First-principles data

magnesium cadmium zinc telluride (Mg₂Cd₂ZnTe₅) [Cm, no. 8], neutral vacancy on the cadmium sublattice (VCd) (site 1 of 2), 30-atom cell, chemical potentials of the pure elements | PBEsol (remark: doubtful) | formation energy 2.72 eV
Sc2InGaO6 [R3], neutral In-on-Ga antisite, 40-atom cell, from the pure elements | r2SCAN | formation energy 0.82 eV
lithium niobium bismuth oxide (Li₂NbBiO₆) [R3, no. 146], neutral vacancy on the bismuth sublattice (VBi), 40-atom cell, chemical potentials of the pure elements | SevenNet-0 (machine-learned potential) | formation energy 4.93 eV
GaAl₂AsSb₂ [Cm, no. 8], neutral vacancy on the aluminum sublattice (VAl), 30-atom cell, chemical potentials of the pure elements | r2SCAN (remark: doubtful) | formation energy 3.06 eV
TaNb2P3 [Cm], neutral Nb vacancy (site 4 of 4), 36-atom cell, from the pure elements | WC (remark: doubtful: it includes the strain energy of another functional's geometry) | formation energy 4.64 eV
Ge₃C [P6₃mc, no. 186], neutral copper at an interstitial site (Cuᵢ), 32-atom simulation cell, Ge-rich chemical potentials | PET-MAD-S 1.6 (machine-learned potential) | formation energy 1.95 eV
vacancy-ordered double perovskite Cs₂MoCl₆, neutral vacancy on the molybdenum sublattice (VMo), 36-atom cell, chemical potentials of the pure elements | PBEsol (remark: doubtful: it includes the strain energy of another functional's geometry) | formation energy 6.60 eV
half-Heusler YAuPb, neutral yttrium-on-lead antisite defect (YPb), 24-atom cell, chemical potentials of the pure elements | LAK | formation energy 1.06 eV
Pt₆Ge₂Si [P31m, no. 157], neutral silicon-on-platinum antisite defect (SiPt) (11-fold site), 27-atom cell, chemical potentials of the pure elements | LDA | formation energy 0.89 eV
ordered Ge₀.₃₇₅Si₀.₆₂₅ [R3m, no. 160], neutral native germanium interstitial (Geᵢ), 32-atom simulation cell, Si-rich chemical potentials | PET-OMat-S (machine-learned potential) | formation energy 3.38 eV
SrCa3Mg8 [P3m1], neutral Mg vacancy (site 4 of 4), 36-atom cell, from the pure elements | PET-OMAD-S (machine-learned potential) | formation energy 0.98 eV
ordered Ba₀.₇₅Ca₀.₂₅H₂ [Pm-3m, no. 221], neutral vacancy on the barium sublattice (VBa), 48-atom cell, chemical potentials of the pure elements | PBEsol+D3(BJ) (remark: doubtful: it includes the strain energy of another functional's geometry) | formation energy 6.30 eV